Calculated properties

Crystal	Case	Functional	Remark	Oxygen-17 quadrupolar coupling C_Q [MHz]
a-InGaZnO$_{4}$ at a low density of 5.24 g/cm³	O atom (bonded to 1 In and 2 Ga; 2.91 Å from the defect) at interstitial H (charge -1; as a hydroxyl; nearest metals Ga at 2.6 Å, In at 2.7 Å, In at 2.7 Å, In at 2.9 Å and Zn at 3.0 Å)	LAK on r2SCAN geometries	such values missed their lab check; a learned potential made the glass; metals trap two of the electrons, and in HSE06 such forms are almost never as stable as charge +1; includes a lasting rearrangement of the glass	4.93